Computed values

Q: What does r2SCAN+SOC give for Li3YAs2 (P-3m1)?
A: The hole mass (harmonic mean over directions) is 0.274 m_e.

Task: estimate the r2SCAN meta-GGA result for a two-dimensional crystal of Sb<sub>2</sub>AsSe<sub>2</sub> (C2/m) (N = 2 layers).
Answer: electron affinity 3.83 eV

Q: What does HSE06 hybrid DFT give for Rb<sub>2</sub>SrZn<sub>2</sub>Se<sub>2</sub>S<sub>2</sub> (Cm) (remark: doubtful: it includes the strain energy of another functional's geometry)?
A: The energy of mixing from Rb2SrZn2S4 and Rb2SrZn2Se4 in the C2/m structure is 4.753 meV/atom.

Task: estimate the r2SCAN meta-GGA result for W substituting for Mo in MoNi3 (P63/mmc) (1 in 6).
Answer: substitution energy -0.02 eV

Task: estimate the GAM result for SrSiV2O8 (P-3) (remark: doubtful: the cell is unstable against strain in DFT).
Answer: bulk modulus 86 GPa

Q: What does r2SCAN meta-GGA give for SrRhGa3 (I4mm)?
A: The density of states within about 0.4 eV of the Fermi level is 0.466 states/eV per atom.

Q: What does r2SCAN meta-GGA give for the (100) surface of lanthanum rhodium phosphide (LaRh<sub>2</sub>P<sub>2</sub>) (P4/nmm) (slab thickness = 6.2 Å)?
A: The surface energy is 1.19 J/m².

Task: estimate the DFT-LDA result for hafnium tantalum telluride (Hf<sub>2</sub>TaTe<sub>6</sub>) (C2/m) (remark: doubtful: it includes the strain energy of another functional's geometry).
Answer: formation energy -0.59 eV per atom

Q: What does LAK give for VGeO<sub>4</sub> (I4<sub>1</sub>md) (remark: doubtful: it includes the strain energy of another functional's geometry)?
A: The formation energy is -2.30 eV per atom.

Task: estimate the PET-OMat-S (machine-learned potential) result for neutral antisite W on the Te sublattice (W<sub>Te</sub>) in WMo<sub>2</sub>S<sub>5</sub>Te (P3m1) (36-atom cell, chemical potentials of the pure elements) (remark: doubtful: it includes the strain energy of another functional's geometry).
Answer: formation energy 3.59 eV

Task: estimate the HSE06 hybrid DFT result for Cr at the Ti position (Cr<sub>Ti</sub>) in pseudobrookite-type aluminum titanate (substitution level 1/6).
Answer: substitution energy 4.09 eV

Q: What does HSE06 hybrid DFT give for the (101) surface of Ca2MgCu4 (I4/mcm) (15.0 Å film)?
A: The density of states within about 0.2 eV of the Fermi level is 0.388 states/eV per atom.

Q: What does BLYP give for the (100) surface of barium zinc aluminum germanide (BaZn<sub>2</sub>AlGe) (I4mm) (slab thickness = 13.3 Å) (remark: doubtful: it includes the strain energy of another functional's geometry)?
A: The surface energy is 0.42 J/m².

Q: What does RS-DDH give for a neutral vacancy on the P sublattice (site 4 of 6) in InGaAl4P6 (P3m1, #156) (48-atom supercell)?
A: The calculated widest gap near the Fermi level is 0.302 eV and the calculated gap between filled and empty levels is 0.000 eV.

Q: What does r2SCAN meta-GGA give for the neutral Se self-interstitial (Se<sub>i</sub>) in platinum palladium selenide (PtPd<sub>3</sub>Se<sub>8</sub>) (C2/m) (36 atoms per supercell)?
A: The density of states within about 0.4 eV of the Fermi level is 0.371 states/eV per atom.

Task: estimate the HSE06 hybrid DFT result for a (010)-oriented HgSbTeI surface (Cm) (slab thickness = 10.6 Å).
Answer: ionization energy 5.23 eV

Task: estimate the HSE06 hybrid DFT result for hafnium tantalum tungsten carbide (HfTa<sub>3</sub>WC<sub>5</sub>) (I4mm) (remark: doubtful: it includes the strain energy of another functional's geometry).
Answer: formation energy -0.60 eV per atom

Q: What does HISS give for the (100) surface of Sr3SiCl2 (Immm) (12.2 Å film)?
A: The electron affinity is 1.96 eV.

Task: estimate the DD-RSH-CAM result for N at the O position (N<sub>O</sub>) (site 1 of 2) in actinium cadmium bismuth oxide (AcCd<sub>2</sub>BiO<sub>6</sub>) (R3) (substitution level 1/18).
Answer: calculated gap between filled and empty levels 2.657 eV, net spin moment of the cell 1 μB and largest spin moment on one atom 0.853 μB

Task: estimate the DSH result for Sr at the Ca position (Sr<sub>Ca</sub>) in perovskite rubidium calcium hydride (substitution level 1/8).
Answer: calculated widest gap near the Fermi level 6.066 eV and calculated gap between filled and empty levels 6.066 eV

Q: What does r2SCAN meta-GGA give for a neutral Ga vacancy in Ca3RhGa3Ge2 (P-62m) (27-atom cell)?
A: The mean outward shift of the defect site's first shell of neighbours is 0.075 Å and the largest shift of a host atom is 0.196 Å.

Task: estimate the HISS result for Sc at the Ti position (Sc<sub>Ti</sub>) in Ti-Ir-Sn compound Ti<sub>3</sub>Ir<sub>2</sub>Sn<sub>3</sub> (P-62m) (substitution level 1/9).
Answer: density of states within about 0.4 eV of the Fermi level 0.472 states/eV per atom

Task: estimate the optB88-vdW result for the (101) surface of MgSc3Au2 (P4/mmm) (13.0 Å film).
Answer: work function 3.89 eV

Q: What does r2SCAN meta-GGA give for the Ta-W-Au compound Ta<sub>5</sub>WAu<sub>2</sub> (P-4m2)?
A: The density is 17.70 g/cm³, the mean distance to the nearest neighbour is 2.662 Å, the lattice constant a is 5.187 Å, the lattice constant c is 5.168 Å, the mean distance from W to its 14 nearest neighbours is 3.007 Å and the mean distance from Ta to its 14 nearest neighbours is 3.012 Å.